First-principles data

| crystal | space group | system | theory | remark | result |
|---|---|---|---|---|---|
| gas-phase ion-pair formation e⁻ + GaMe(tBu) → Ga(tBu)⁺ + CH3⁻ + e⁻ | - | - | CCSD(T)//ωB97X-D3(BJ) | not checked against measurements | 0 K thermochemical limit for the reaction 8.32 eV |
| V_O in amorphous In-Ga-O (In:Ga = 1:5 at. ratio) | - | mean over samples | DD-PBE0 + transition-state theory with r²SCAN prefactors | a learned potential made the glass; not checked against measurements | activation energy Ea for diffusion of the defect with charge +2 between 100 and 400 °C 1.56 eV |
| monoclinic ZrO₂ | P2₁/c, monoclinic | point defect Pb_Zr, in its lowest form at each charge | DD-r²SCAN | not checked against measurements | Ω_rel for q = -2 with EF at the valence-band maximum 16.5 Å³; trace of the relaxation volume tensor for q = -2, EF at the CBM 15.9 Å³; linear strain dependence of the formation energy under in-plane biaxial tension on (001), defect charge -2, Fermi level pinned at the valence band edge -338 meV/%; rate of change of formation energy with axial tensile strain, stress applied along [100] only, charge -2, electron chemical potential at the valence band maximum -161 meV/% |
| Al | Fm3̄m, cubic | In substituting for Al at an intrinsic stacking fault (ISF) on (111) | r²SCAN (VASP) | this method missed its lab check | Δγ per 1% of sites (dilute random solution estimate) -1.8 mJ/m² |
| a-InGaO (In:Ga = 1:1) | - | O atom (neighbours Ga at 1.95 Å (which has 3 O), In at 2.23 Å (6 O), In at 2.23 Å (6 O), In at 2.37 Å (6 O); 2.6 Å from the defect) at an O vacancy (charge 0; the missing O was bonded to 1 In and 2 Ga; nearest metals Ga at 1.7 Å, Ga at 1.7 Å, In at 2.5 Å, In at 2.9 Å and Ga at 3.2 Å), 1 eV broadening, energy scale calibrated to ZnO's measured peak | LAK with a full core hole on r²SCAN geometries | not checked against measurements; a learned potential made the glass | peak absorption cross section at the oxygen K edge (1st peak out of 2) 1.29 Mb; σ_peak (O K-edge, 2nd of 2 peaks) 0.70 Mb |
| amorphous InGaZnO4 of low density (5.53 g/cm³) | - | O atom (bonded to 2 In and 1 Zn; 3.71 Å from the defect) at interstitial H (charge -1; as H on metal; nearest metals Zn at 1.8 Å, In at 1.9 Å, Zn at 2.5 Å, Ga at 2.8 Å and In at 3.1 Å) | HSE06 on r²SCAN geometries | such values missed their lab check; a learned potential made the glass; usually not the lowest form at this charge | nuclear quadrupole coupling constant C_Q of ¹⁷O 4.14 MHz |
| R-stacked bilayer MoSe₂ sliding from the AbA BcB to the AbA CaC configuration | - | at -2% biaxial strain, sites lettered from the bottom, anions in capitals | rev-vdW-DF2 | the same calculation in r2SCAN+rVV10 missed its lab check; sensitive to the choice of valence shells | width of a shear domain wall in the Frenkel–Kontorova model 4.07 nm |
| second transition state in the aqueous cleavage of the Si-O bond of Si(OSiH3)2(OH)-OSiH3 (a cluster model of SiO2) by NH2OH (by its O) | - | 3 further explicit waters, etchant at 1 mol/L, associative path; at this point: H transfer | ωB97M-V/SMD//B3LYP-D4 | - | Si(central)–O(leaving) Wiberg index 0.44; intrinsic atomic orbital (IAO) charge on the Si center 1.85 e; IAO atomic charge on the departing O atom -0.88 e |
| amorphous In-Zn oxide (In:Zn = 2:1) | - | O atom (neighbours In at 2.13 Å (which has 6 O), In at 2.18 Å (3 O), In at 2.22 Å (5 O), In at 2.32 Å (5 O); 2.04 Å from the defect) at an O vacancy holding one H (charge -1; as H on metal; the missing O was bonded to 3 In and 1 Zn; nearest metals In at 1.8 Å, In at 2.0 Å, Zn at 2.1 Å, In at 3.2 Å and In at 3.4 Å) | HSE06 ΔSCF on r²SCAN geometries | not checked against measurements; a learned potential made the glass; it may ionize in a larger cell; metals trap two of the electrons, and in HSE06 such forms are almost never as stable as charge +1; includes a lasting rearrangement of the glass; without the cell's charged background, about 0.2 eV higher per unit of positive charge | O 1s chemical shift in binding energy, referenced to the average of all O sites in the defect-free film -0.28 eV |
| an isolated pair of neutral Pd and In atoms | - | lowest electronic state found, classical scattering by the repulsive part of the potential, by centre-of-mass energy | scalar-relativistic CCSD(T) | not checked against measurements | diffusion cross section at 100 eV 5.32 Å²; diffusion cross section at 300 eV 3.44 Å² |
| Mo(110) (clean surface) | - | Si atom (in C3H9Si; bonded to 3 C, and to 3 Mo of the surface) of reacted SiMe3Cl (split into C3H9Si (on Mo) and Cl (on Mo)), coverage 0.89 per nm² | PBEsol ΔSCF on r²SCAN+rVV10 geometries | its lab check passed, but had no case like this; other products may be lower | Si 2p3/2 XPS peak position on a Fermi-referenced binding-energy scale calibrated with one measured line 99.89 eV |
| LaPd₂Si₂ | I4/mmm, tetragonal | - | TASK | not checked against measurements | total Fermi surface area, summed over both spins 25.0 Å⁻²; average carrier speed at the Fermi level 7.44 ×10⁵ m/s; density of states at the Fermi level 0.402 states/(eV atom) |
| GaN in the flat-layer P6_3/mmc-type hexagonal structure (planarity imposed), 25% of cation sites occupied by Y | - | stress-free, one quasi-random Ga36Y12N48 cell | r²SCAN+rVV10 | - | mean Bader charge on Ga atoms 1.64 e; mean Bader charge on Y atoms 1.99 e; mean Bader charge on N atoms -1.73 e |
| aqueous-phase ligand substitution step [Zn(NH₂OH)(H₂O)₅]²⁺ + NH₂OH ⇄ [Zn(NH₂OH)₂(H₂O)₄]²⁺ + H₂O | - | ligand, in any protonation state: hydroxylamine | r²SCAN-D4/SMD//B3LYP-D4 with 12 explicit outer waters | the same calculation in ωB97M-V/SMD missed its lab check; the method's mean absolute error on like measurements is 1.9 log units | base-10 logarithm of the binding constant K at 25 °C 4.3 |
| RuOCp adsorbed on Ru(0001) | - | - | RPBE//rev-vdW-DF2 | the same calculation in rev-vdW-DF2 missed its lab check | formation energy relative to Ru(s), CH₄(g), H₂O(g) and H₂(g) 6.63 eV |
| bare Pt(111) | - | reaction [C2H3O2]* + MoCl5 → Cl* + [C2H3O2]MoCl4* at a full inhibitor layer of acetic acid (bound by AcOH → C2H3O2* + ½ H2; 7.2 per nm²), less one molecule per cell,, 1.67 nm² cell, gas at 10 Pa | transition-state theory on rev-vdW-DF2//r²SCAN+rVV10 | not checked against measurements; a product has no bond to the surface, and might desorb; each molecule is taken to wait as the bound ion; with estimated vibrations | log10 of the rate constant of the reverse reaction in s⁻¹ at 400 °C 3.8 |
| a-InGaO (In:Ga = 3:1) | - | Ga atom (bonded to 4 O; 2.82 Å from the defect) at an O vacancy holding two H (charge 0; as two H on metals; the missing O was bonded to 1 In and 2 Ga; nearest metals Ga at 1.8 Å, In at 2.2 Å, Ga at 2.5 Å, Ga at 2.9 Å and Ga at 3.5 Å) | DFT-r2SCAN | not checked against measurements; a learned potential made the glass; with the core hole its sign may differ | Ga 1s BE shift (initial state only) vs. mean Ga BE of the defect-free film -0.02 eV; ΔEB(Ga 1s, initial state) with respect to the same site in the defect-free cell -0.10 eV |
| the reaction 2 Ni(dmap)2(g) + 2 SiCl4(g) → Ni2Si(s) + 2 CH3N(CH3)CH2C(CH3)O(g) + 2 CH3NCH2(g) + SiCl2(g) + 3 C2H2(g) + 6 HCl(g) + 2 H2O(g) | - | dmap: 1-dimethylamino-2-propoxide | CCSD(T) with measured sublimation enthalpies and rev-vdW-DF2's formation energy of the solid | - | change in enthalpy on reaction, ΔH, at 298 K 14.74 eV |
| NH₃* + Cl* → NH₂* + HCl* on the Si-terminated (101̄1) surface of hexagonal MoSi₂ | - | - | r²SCAN+rVV10//rev-vdW-DF2 | not checked against measurements | reaction energy with each species adsorbed separately 0.90 eV |
| ZrO₂:Sr (Pca2₁, 3.12% cation-site substitution, 1.56% of O sites vacant for charge balance) | - | clamped to the polar phase's (111) plane at -1% biaxial strain, in its own lowest orientation, one quasi-random Zr31SrO63 cell | r²SCAN+rVV10 | not checked against measurements | computed band gap Eg (counting any defect levels) 3.97 eV |
| rock-salt MgO supercell with 2 of its 16 Mg atoms replaced by Be | - | one quasi-random cell, (001) film clamped to the lattice of NbN, space group P1, pseudocubic axes a ≤ b | DFT (LDA) | not checked against measurements; includes local shifts around the defects | mean Mg polar displacement along the a axis 0.041 angstrom; average polar shift of Mg in the b direction 0.043 angstrom; site-averaged Mg polar displacement δc 0.015 angstrom; ionic polarization P_ion (nominal charges) 21.4 μC/cm² |
| the gas-phase dissociation Mo(CO)5(PMe3) → Mo(CO)5 + PMe3 | - | - | B2GP-PLYP-D3(BJ)//ωB97X-D3(BJ) | not checked against measurements | BDE(0 K) 2.26 eV |
| hafnon (HfSiO₄) | - | point defect Ti_Hf, in its lowest form at each charge | DFT-HSE06 | the supercell may bias an open shell's anisotropy; not checked against measurements | thermodynamic transition level ε(0/-1) relative to the valence band maximum at a hydrostatic volumetric strain of -1.5% 3.907 eV; thermodynamic transition level ε(0/-1) relative to the valence band maximum at a hydrostatic volumetric strain of +1.5% 3.633 eV; Fermi level above EV at which the stable charge state changes between 0 and -1, with -2% biaxial strain in the (001) plane 4.063 eV; Fermi level above EV at which the stable charge state changes between 0 and -1, with +2% biaxial strain in the (001) plane 3.501 eV; CTL (0/-1) from the valence band edge at -1% strain, [100] uniaxial loading, most favourable orientation 3.838 eV; CTL (0/-1) from the valence band edge at +1% strain, [100] uniaxial loading, most favourable orientation 3.705 eV |
| an isolated pair of neutral Fe and Au atoms | - | lowest electronic state found, head-on collision, by centre-of-mass energy | scalar-relativistic r²SCAN | not checked against measurements | minimum interatomic separation R_min in a collision at 1 eV 1.824 angstrom; minimum interatomic separation R_min in a collision at 3 eV 1.740 angstrom; minimum interatomic separation R_min in a collision at 10 eV 1.577 angstrom; minimum interatomic separation R_min in a collision at 30 eV 1.363 angstrom; minimum interatomic separation R_min in a collision at 100 eV 1.097 angstrom; minimum interatomic separation R_min in a collision at 300 eV 0.868 angstrom |
| single Ge_Al defect 2.3 Å beneath the Al-terminated (001) surface of θ-CuAl₂ | - | - | r²SCAN+rVV10 on rescaled rev-vdW-DF2 geometries | the same calculation in rev-vdW-DF2 missed its lab check on pure metals; reference state: not fully relaxed; reference state: run without spin, though it may be magnetic | ΔE_seg (this site minus the equivalent site at 4.7 Å depth) 0.06 eV |
| Ta₄N₃ | I4/mmm, tetragonal | diffusion of the W_Ta-V_Ta complex, an ordered alloy, rich limits set by the pure elements or spontaneous vacancies, ignoring other compounds | RPBE on r²SCAN geometries | the same calculation in r2SCAN missed its lab check; a lower path may be missing; diffusion in real samples may be far faster | diffusion activation energy at the equilibrium vacancy concentration under Ta-rich conditions 3.90 eV; diffusion activation energy at the equilibrium vacancy concentration under N-rich conditions 3.81 eV |
| an adatom of Au on free-standing monolayer 2H-MoTe2 | - | - | DFT-HSE06 | not checked against measurements | binding energy of the free neutral atom to the sheet (positive if bound) 0.80 eV |
| (112̄3)[11̄00] symmetric tilt grain boundary of hcp Hf | - | - | LAK + Landauer transport | the same calculation in r2SCAN missed its lab check | specific resistance (resistance × area) 4.04 fΩ m²; electron reflection coefficient R (mean) 68.2 %; area-normalized Landauer conductance 0.1687 ×10¹⁵ S/m² |
| gas-phase reaction e + GaH₂(OH) → OH⁺ + GaH₂ + 2e | - | - | PBE0-D3(BJ)//ωB97X-D3(BJ) | not checked against measurements | 0 K thermochemical limit for the reaction 17.39 eV |
| hydrogen-free silicon oxycarbide glass with 9 atomic percent carbon (simulated as Si₄₂C₁₀O₆₄) | - | reaction Si-O + HF → Si-F + H-O of one molecule with one Si-O bond, at one 1.61 Å bond picked as typical, with the attacked Si bonded to 4 O, and the leaving O to 2 Si at an angle of 122° to the bond | r²SCAN+rVV10 | this method missed its lab check on reaction energies; the glass is a bond-switching model; the attacked bond doesn't fully break | product-state energy with the free molecule plus empty glass as the zero of energy (negative = more stable) 0.06 eV |
| TiN(100) slab, initially bare, with F surface coverage of 1.4 atoms per square nanometre | - | reaction F(g) → F(surface), 0.71 nm² cell | r²SCAN+rVV10 | not checked against measurements | average ΔE of reaction over the coverage range from zero to the present coverage -5.53 eV |
| GaN in the flat-layer P6_3/mmc-type hexagonal structure (planarity imposed), 25% of cation sites occupied by Sc | - | clamped to the wurtzite phase's (0001) plane at +2% biaxial strain, one quasi-random Ga36Sc12N48 cell | r²SCAN+rVV10 | not checked against measurements | ΔE relative to the wurtzite film 282.1 meV per formula unit |